Simulation summary

We ran r2SCAN meta-GGA on the (110) surface plane of Sc₂HfIn (space group P4/mmm) (6.9 Å thick) and found that its average distance from each atom to its closest neighbor is 2.999 angstrom, its film thickness t from the outermost nuclear positions is 5.073 angstrom and its closest atom–atom distance is 2.946 angstrom. We ran TM on a substitutional Ir impurity at the Si site (IrSi) (site 5 of 5) in SiC (space group P3m1) (1-in-20 replacement) (remark: doubtful) and found that its total spin magnetic moment of the cell is 0.500 Bohr magnetons and its largest on-site spin moment is 0.192 Bohr magnetons. We ran r2SCAN meta-GGA on Ge substituting for Mo in CaMoO4 (space group C2/c) (1 in 4) and found that its ΔE_sub is 6.41 eV. When PdPtSe₄ (space group P2₁/c) is calculated with DFT-LDA (remark: doubtful: it includes the strain energy of another functional's geometry), the mixing enthalpy with respect to Pbca PdSe₂ and Pbca PtSe₂ is -3.105 meV/atom. We ran DFT (PBEsol) on Ta substituting for Mo (8-fold site) in Nb3WMo4 (space group P4/mmm) (25% Ta) and found that its mean density of states in a window of roughly ±0.4 eV centred on EF is 0.696 states/eV per atom. We ran r2SCAN meta-GGA on the (112̄0) surface plane of Fe₂Co₂Ni (space group R3m) (7.4 Å thick) and found that its E_surf is 2.39 J/m^2. We ran HSE06+D3 on TiP₂O₆F₂ (space group P3̄) and found that its calculated smallest direct gap is 4.617 eV. We ran r2SCAN meta-GGA on a neutral Zn antisite on the Ir site (ZnIr) in ZnIrF₆ (space group R3̄) (periodic cell with 32 atoms) and found that its calculated largest gap near EF is 1.985 eV and its calculated E_LUMO − E_HOMO is 0.000 eV. We ran HSE06 hybrid DFT on the (0001) surface plane of Sc₄Pd₂Al (space group R3̄m) (14.7 Å thick) and found that its workfunction is 2.75 eV. When the (112̄0) surface plane of V₄ZnC₂S (space group P6̄m2) (6.0 Å thick) is calculated with N12, the workfunction is 3.78 eV. We ran B3LYP on Al₃B₄N₇ (space group R3m) and found that its calculated largest gap near EF is 5.074 eV and its calculated E_LUMO − E_HOMO is 5.074 eV. We ran r²SCAN+D3(BJ)-ATM on a substitutional Si impurity at the As site (SiAs) in InGa₂AlAs₄ (space group I4̄2m) (1-in-16 replacement) and found that its calculated largest gap near EF is 0.907 eV and its calculated E_LUMO − E_HOMO is 0.000 eV.